Simulation summary

[r2SCAN+rVV10] CsSmSiS4 (space group P212121), at 300 K: cubic forces at classical thermal displacements percent of harmonic = 17, four phonon percent of heat carrying phonons scattering = 9, tunnelling percent of conductivity = 10
[r2SCAN+rVV10] K5CuSb2 (space group R-3m), at 300 K: cubic forces at classical thermal displacements percent of harmonic = 29, four phonon percent of heat carrying phonons scattering = 23, tunnelling percent of conductivity = 30
[r²SCAN] CaBi4O9 (space group P2/c), at 300 K: cubic forces at classical thermal displacements percent of harmonic = 16, four phonon percent of heat carrying phonons scattering = 10, tunnelling percent of conductivity = 29
[r2SCAN+U] Zn3CoFe8O16 (space group P-4m2), at 600 K: cubic forces at classical thermal displacements percent of harmonic = 24, four phonon percent of heat carrying phonons scattering = 9, tunnelling percent of conductivity = 8
[r²SCAN] tetragonal Ta2NiRuSn2 (space group I-42d, No. 122), at a temperature of 600 K: cubic forces at classical thermal displacements percent of harmonic = 17, four phonon percent of heat carrying phonons scattering = 5, tunnelling percent of conductivity = 5
[r2SCAN+U] tetragonal Mg7NiO8 (space group P4/mmm, No. 123), at a temperature of 300 K: cubic forces at classical thermal displacements percent of harmonic = 13, four phonon percent of heat carrying phonons scattering = 5
[r²SCAN] alpha-Sm2S3, at a temperature of 300 K: cubic forces at classical thermal displacements percent of harmonic = 16, four phonon percent of heat carrying phonons scattering = 5, tunnelling percent of conductivity = 8
[r²SCAN] zinc-blende ZnS (space group F-43m, No. 216), at a temperature of 600 K: cubic forces at classical thermal displacements percent of harmonic = 29, four phonon percent of heat carrying phonons scattering = 32, tunnelling percent of conductivity = 2
[r²SCAN] monoclinic YOF (space group P21/c, No. 14), at a temperature of 300 K: cubic forces at classical thermal displacements percent of harmonic = 14, four phonon percent of heat carrying phonons scattering = 11, tunnelling percent of conductivity = 5
[r²SCAN] rhombohedral AuGaO2 (space group R-3m, No. 166), at a temperature of 600 K: cubic forces at classical thermal displacements percent of harmonic = 23, four phonon percent of heat carrying phonons scattering = 18, tunnelling percent of conductivity = 3
[r2SCAN+U] orthorhombic Mn3V2O8 (space group Cmce, No. 64), at a temperature of 600 K: cubic forces at classical thermal displacements percent of harmonic = 23, four phonon percent of heat carrying phonons scattering = 11, tunnelling percent of conductivity = 28
[r²SCAN] Al2SiO4F2 (space group Pnma), at 600 K: cubic forces at classical thermal displacements percent of harmonic = 17, four phonon percent of heat carrying phonons scattering = 5, tunnelling percent of conductivity = 12
[r²SCAN] orthorhombic TbWB4 (space group Pbam, No. 55), at a temperature of 300 K: cubic forces at classical thermal displacements percent of harmonic = 11, four phonon percent of heat carrying phonons scattering = 2, tunnelling percent of conductivity = 1
[r²SCAN] Ca2MgWO6 (space group P21/c), at 300 K: cubic forces at classical thermal displacements percent of harmonic = 15, four phonon percent of heat carrying phonons scattering = 7, tunnelling percent of conductivity = 10
[r2SCAN+rVV10] tetragonal CaLa2Se4 (space group I-42d, No. 122), at a temperature of 300 K: cubic forces at classical thermal displacements percent of harmonic = 16, four phonon percent of heat carrying phonons scattering = 9, tunnelling percent of conductivity = 15
[r2SCAN+rVV10] RbSb2 (space group C2/m), at 300 K: cubic forces at classical thermal displacements percent of harmonic = 21, four phonon percent of heat carrying phonons scattering = 20, tunnelling percent of conductivity = 7
[r2SCAN+rVV10] monoclinic Ba2GaGeN (space group P21/m, No. 11), at a temperature of 300 K: cubic forces at classical thermal displacements percent of harmonic = 20, four phonon percent of heat carrying phonons scattering = 8, tunnelling percent of conductivity = 4
[r²SCAN] trigonal BaGeTeO6 (space group P-31c, No. 163), at a temperature of 600 K: cubic forces at classical thermal displacements percent of harmonic = 17, four phonon percent of heat carrying phonons scattering = 9, tunnelling percent of conductivity = 9
[r2SCAN+rVV10] rhombohedral Ba3CeZrS6 (space group R-3c, No. 167), at a temperature of 600 K: cubic forces at classical thermal displacements percent of harmonic = 24, four phonon percent of heat carrying phonons scattering = 9, tunnelling percent of conductivity = 19
[r2SCAN+U] monoclinic Ca2W3O8 (space group Cm, No. 8), at a temperature of 300 K: cubic forces at classical thermal displacements percent of harmonic = 13, four phonon percent of heat carrying phonons scattering = 3, tunnelling percent of conductivity = 2
[r²SCAN] C15 TiCr2, at a temperature of 600 K: cubic forces at classical thermal displacements percent of harmonic = 10, four phonon percent of heat carrying phonons scattering = 14, tunnelling percent of conductivity = 1
[r2SCAN+rVV10] AgInGeSe4 (space group I-4), at 300 K: cubic forces at classical thermal displacements percent of harmonic = 19, four phonon percent of heat carrying phonons scattering = 15, tunnelling percent of conductivity = 3
[r²SCAN] cubic CsPdF3 (space group Pm-3m, No. 221), at a temperature of 300 K: cubic forces at classical thermal displacements percent of harmonic = 29, four phonon percent of heat carrying phonons scattering = 10, tunnelling percent of conductivity = 6
[r2SCAN+rVV10] rhombohedral Sc2Te3 (space group R-3, No. 148), at a temperature of 300 K: cubic forces at classical thermal displacements percent of harmonic = 19, four phonon percent of heat carrying phonons scattering = 5, tunnelling percent of conductivity = 4